Computed values

A neutral vacant sulfur site (Va(S)) (site 2 of 3) in VMoS₃Se (No. 25) (pure-element reservoirs, 24-atom supercell) was studied in DFT-LDA (remark: doubtful: it includes the strain energy of another functional's geometry), where its defect formation energy equals 2.68 eV.
Within PET-OMAD-S (machine-learned potential), a neutral vacant gold site (Vac(Au)) in Al₆AuLa₂Ge₄ (No. 166) (pure-element reservoirs, 52-atom supercell) is found to have a defect formation energy of 2.96 eV.
Within r2SCAN meta-GGA, a neutral vacant arsenic site (Vac(As)) (next to 1 Al and 3 Ga) in Al₃Ga₄As₇ (No. 146) (pure-element reservoirs, 42-atom supercell) (remark: doubtful) is found to have a defect formation energy of 4.01 eV.
A neutral Te vacancy (next to 4 Mg) in Mg2Cd3Se2Te3 (Imm2) (30-atom cell, from the pure elements) was studied in MS1 (remark: doubtful: it includes the strain energy of another functional's geometry), where its defect formation energy equals 3.58 eV.
Within r2SCAN meta-GGA, a neutral vacant sulfur site (Vac(S)) (site 2 of 4) in Sc₅S₇ (No. 12) (supercell size: 36 atoms, chemical potential limit: Sc-rich) is found to have a defect formation energy of 0.59 eV.
Neutral antisite tantalum on the niobium sublattice (Ta(Nb)) in Nb₂Ta₈C₅ (No. 2) (pure-element reservoirs, 30-atom supercell) was studied in DFT (PBEsol), where its defect formation energy equals -0.16 eV.
A neutral vacant indium site (Vac(In)) (site 3 of 3) in Al₂In₅Sb₇ (No. 1) (pure-element reservoirs, 42-atom supercell) was studied in PBEsol+D3(BJ) (remark: doubtful: it includes the strain energy of another functional's geometry), where its defect formation energy equals 2.70 eV.
Neutral interstitial nitrogen (Nᵢ) in Al₃GaIn₂N₆ (No. 6) (pure-element reservoirs, 24-atom supercell) was studied in BEEF-vdW (remark: doubtful: it includes the strain energy of another functional's geometry), where its defect formation energy equals 3.91 eV.